Simulation summary

formula  symmetry  system  theory  remark  gallium-69 contact hyperfine constant [MHz]  b(⁶⁹Ga) (axial hf term, A∥ = a + 2b) [MHz]
wurtzite GaN  P63mc  Ca on Ga's site next to Mg on Ga's site, charge -1, spin 1/2, about Cs symmetry, nucleus: Ga with 4 N at 1.93 to 1.94 Å, 1.93 Å from the atom with the most spin, mean of 2 alike  PBEsol on HSE06 geometries  the isotropic part lacks core polarization  -73.3  2.39
β-gallia  -  N_O-Zn_Ga associate, charge +2, spin 1, on the Ga site with 4 O at a mean 1.84 Å and the O site with 3 Ga at a mean 1.91 Å, about C1 symmetry, nucleus: Ga with 4 O at 1.78 to 2.05 Å, 2.77 Å from the atom with the most spin  PBEsol on HSE06 geometries  the ground state is unsure; the isotropic part lacks core polarization  47.9  6.38